Calculated properties

defect chalcopyrite CdGa2Te4; r²SCAN+rVV10; frequency of the lowest-lying optic mode at the zone centre: 52 cm⁻¹; highest Γ-point phonon frequency including LO–TO splitting: 225 cm⁻¹
KI3Cl2 (space group P2_1/m); r²SCAN+rVV10; frequency of the lowest-lying optic mode at the zone centre: 15 cm⁻¹; highest Γ-point phonon frequency including LO–TO splitting: 263 cm⁻¹